GaN(0001) covered by 3/4 ML OH + 1/4 ML H2O at Ga atop sites, band of the torsion of OH bonded to Ga (mixed with the Ga-O stretch of OH2 bonded to Ga; the 3rd highest in wavenumber of 4 such; 2 modes per cell), 1.0 nm² supercell | r²SCAN+rVV10 (remark: the slab has an unscreened polarization field) | harmonic wave number of the lowest-energy mode in the band: 455 cm⁻¹ | harmonic frequency ω of the band's highest-frequency mode: 469 cm⁻¹
N on O's site in amorphous InGaZnO4 of low density (5.53 g/cm³), at an O site originally bonded to Ga at 1.90 Å, In at 2.25 Å, In at 2.25 Å, In at 2.32 Å, Fermi level at the conduction band minimum, against ½N2 and ½O2 | HSE06 (relaxed in HSE06) (remark: a learned potential made the glass; not checked against measurements, and a related check on crystals missed; one site in one model) | E_f (q = +1): 5.50 eV | E_f (q = 0): 4.83 eV | E_f (q = -1): 3.92 eV
hexagonal La2O3 in P-3m1, substitutional B impurity at the O site (B_O), 1a site, nearest neighbours 6 La + 6 O, d_avg = 2.94 Å | HSE06 hybrid DFT | shortest B–La bond length, q = -1: 2.74 Å | off-center distance of the B dopant, charge state -1: 0.00 Å | shortest B–La bond length, q = -2: 2.73 Å | off-center distance of the B dopant, charge state -2: 0.00 Å | shortest B–La bond length, q = -3: 2.69 Å | off-center distance of the B dopant, charge state -3: 0.00 Å
4H-SiC, H-Al pair (H_i–Al_Si), 4H polytype, charge -1, spin 1/2, on the quasi-cubic site of Si, about Cs symmetry, nucleus: Si with 4 C at 1.87 to 1.91 Å and 1 H at 1.94 Å, 1.94 Å from the atom with the most spin, mean of 2 alike | HSE06 hybrid DFT (remark: this charge is never the stable one; the isotropic part lacks core polarization) | A_iso(²⁹Si): -30.8 MHz | ²⁹Si dipolar hyperfine coupling T (A∥ = a_iso + 2T): 0.56 MHz
low quartz (SiO2), vacancy-F pair (Vac_Si–F_O), charge -3, C1 symmetry, local vibrational mode: the only one found about its light atoms, mainly a stretch of Si-F, in a phonon gap | r2SCAN meta-GGA (remark: its lab check passed, but had no case like this; further local modes may be missing) | change in harmonic wavenumber when one silicon-28 atom 1.57 Å from the defect's fluorine is replaced by silicon-30: -13.9 cm⁻¹
reaction Mo(C6H6)2* → Mo(cyclo[CCHCHCHCHCH])(C6H6)* + H* on Mo(110) precovered with 9.1 NH per nm², 1.75 nm² surface supercell | RPBE//rev-vdW-DF2 (remark: the barrier may be too high, as the path starts above the reactants' lowest state; the layer rearranges into a higher form than its reference, and a lower one may exist) | change in transition-state energy from the clean surface, with both energies relative to the gas: 1.21 eV
Σ39 (752)[-111] symmetric tilt grain boundary in fcc Ir | DFT (PBEsol) (remark: not checked against measurements) | work of separation of the interface: 4.71 J/m2
gaseous [AlBr3]2, name: aluminium tribromide dimer | r²SCAN-D4//ωB97X-D3(BJ) | adiabatic IP: 9.42 eV